First-principles data

compound, space group, case, functional, binding energy Eb (> 0 is attractive) for Fermi level in the middle of the gap [eV], binding energy Eb (> 0 is attractive) for Fermi level at the conduction band minimum [eV], binding energy Eb (> 0 is attractive) for neutral pair from neutral constituents [eV]
o-hafnia, No. 29, zirconium-scandium pair (ZrHf–ScHf), HSE06, 0.02, -0.40, 0.01